Simulation summary

With OFR2, we obtain for Ni3Ga in No. 139 an electronic DOS in a window of about ±0.2 eV centered on the Fermi energy of 1.329 states/eV per atom and a mean Fermi velocity ⟨vF⟩ of 1.839 10⁵ m/s.